Simulation summary

gas-phase dissociative electron attachment e⁻ + SiH3(SiMe3) → SiH3⁻ + SiMe3 / CCSD(T)//ωB97X-D3(BJ) (remark: not checked against measurements) / 0 K thermochemical threshold energy: 1.97 eV
gas-phase ion-pair formation e⁻ + AsEt2 → AsEt⁻ + C2H5⁺ + e⁻ / ωB97M-V//ωB97X-D3(BJ) (remark: not checked against measurements) / 0 K thermochemical threshold energy: 9.63 eV
OH⁻ + InF2 fragmentation channel in DEA to gaseous InF2(OH) / CCSD(T)//ωB97X-D3(BJ) (remark: not checked against measurements) / 0 K thermochemical threshold energy: 1.72 eV
the gas-phase dissociative electron attachment e⁻ + HfCp2F2 → HfCpF2⁻ + Cp / B2GP-PLYP-D3(BJ)//ωB97X-D3(BJ) (remark: not checked against measurements) / 0 K thermochemical threshold energy: 3.60 eV
the gas-phase dissociative ionization e⁻ + GaCl3(AsH3) → GaCl2(AsH3)⁺ + Cl + 2 e⁻ / B2GP-PLYP-D3(BJ)//ωB97X-D3(BJ) (remark: not checked against measurements) / 0 K thermochemical threshold energy: 11.02 eV
gas-phase EI fragmentation pathway ZrOF2 + e⁻ → ZrF2 + O⁺ + 2e⁻ / CCSD(T)//ωB97X-D3(BJ) (remark: not checked against measurements; a ground state's spin is unsure) / 0 K thermochemical threshold energy: 21.11 eV
Cl atom elimination from (SiCl3)2O upon gas-phase electron capture to leave the SiCl3OSiCl2⁻ anion, parent molecule: hexachlorodisiloxane / PBE0-D3(BJ)//ωB97X-D3(BJ) (remark: not checked against measurements) / 0 K thermochemical threshold energy: 1.78 eV
gas-phase dissociative ionization e⁻ + Ir(C5Me5)(CO)2 → Ir(CO)2 + C5Me5⁺ + 2 e⁻ / PBE0-D3(BJ)//ωB97X-D3(BJ) (remark: not checked against measurements) / 0 K thermochemical threshold energy: 10.84 eV
gas-phase EI fragmentation pathway SiCl2(PH3) + e⁻ → SiCl(PH3) + Cl⁺ + 2e⁻ / PBE0-D3(BJ)//ωB97X-D3(BJ) (remark: not checked against measurements) / 0 K thermochemical threshold energy: 17.04 eV
the gas-phase dissociative electron attachment e⁻ + RhI → Rh⁻ + I / CCSD(T)//ωB97X-D3(BJ) (remark: not checked against measurements; includes a large, rough spin-orbit shift; an atom's spin-orbit lowering may be too small) / 0 K thermochemical threshold energy: 1.44 eV
gas-phase dissociative ionization e⁻ + Ir(NMe2)3 → Ir(NMe2)2⁺ + NMe2 + 2 e⁻ / r2SCAN-D4//ωB97X-D3(BJ) (remark: not checked against measurements; a ground state's spin is unsure) / 0 K thermochemical threshold energy: 9.83 eV
gas-phase ion-pair formation e⁻ + YCl3(NHMe2) → YCl2(NHMe2)⁺ + Cl⁻ + e⁻ / B2GP-PLYP-D3(BJ)//ωB97X-D3(BJ) (remark: not checked against measurements) / 0 K thermochemical threshold energy: 7.65 eV
electron-induced ion-pair dissociation of gaseous IrI(CO)3 into CO⁺ and IrI(CO)2⁻ / ωB97M-V//ωB97X-D3(BJ) (remark: not checked against measurements) / 0 K thermochemical threshold energy: 13.59 eV
gas-phase dissociative ionization e⁻ + AlCl2(OiPr) → AlCl2⁺ + OiPr + 2 e⁻ / CCSD(T)//ωB97X-D3(BJ) (remark: not checked against measurements) / 0 K thermochemical threshold energy: 12.84 eV
gas-phase dissociative electron attachment e⁻ + Zn(OEt)2 → Zn(OEt) + OEt⁻ / r2SCAN-D4//ωB97X-D3(BJ) (remark: not checked against measurements) / 0 K thermochemical threshold energy: 1.85 eV
gas-phase dissociative electron attachment e⁻ + MoCpBr2 → MoCpBr + Br⁻ / ωB97M-V//ωB97X-D3(BJ) (remark: not checked against measurements) / 0 K thermochemical threshold energy: 0.06 eV
gas-phase ion-pair formation e⁻ + ZnEt(NEt2) → Zn(NEt2)⁻ + C2H5⁺ + e⁻ / r2SCAN-D4//ωB97X-D3(BJ) (remark: not checked against measurements) / 0 K thermochemical threshold energy: 9.81 eV
the gas-phase dissociative electron attachment e⁻ + MoCl3(OMe) → MoCl3 + OCH3⁻ / r2SCAN-D4//ωB97X-D3(BJ) (remark: not checked against measurements) / 0 K thermochemical threshold energy: 1.93 eV
dissociative electron ionisation of an isolated CoI(CO)2 molecule into CoI(CO)⁺, neutral CO and 2 outgoing electrons / r2SCAN-D4//ωB97X-D3(BJ) (remark: not checked against measurements; a ground state's spin is unsure) / 0 K thermochemical threshold energy: 9.94 eV
the gas-phase dissociative ionization e⁻ + Al(O2CH) → Al + O2CH⁺ (rearranged) + 2 e⁻ / CCSD(T)//ωB97X-D3(BJ) (remark: not checked against measurements) / 0 K thermochemical threshold energy: 12.93 eV
gas-phase DEA channel SiOF(OH) + e⁻ → SiOF⁻ + OH / B2GP-PLYP-D3(BJ)//ωB97X-D3(BJ) (remark: not checked against measurements) / 0 K thermochemical threshold energy: 2.43 eV
gas-phase dissociative electron attachment e⁻ + EtPO3H2 → PO(OH)2⁻ + C2H5, parent molecule: ethylphosphonic acid / CCSD(T)//ωB97X-D3(BJ) (remark: not checked against measurements) / 0 K thermochemical threshold energy: 1.50 eV
the gas-phase dissociative ionization e⁻ + Mo(NtBu)2(NMe2) → Mo(NtBu)2 + NMe2⁺ + 2 e⁻ / r2SCAN-D4//ωB97X-D3(BJ) (remark: not checked against measurements; a ground state's spin is unsure; the ion is taken intact, though it has a lower isomer) / 0 K thermochemical threshold energy: 12.11 eV
ion-pair dissociation of gaseous Rh(C2H4) into Rh⁻ and C2H4⁺ by electron impact / r2SCAN-D4//ωB97X-D3(BJ) (remark: not checked against measurements; an atom's spin-orbit lowering may be too small) / 0 K thermochemical threshold energy: 11.07 eV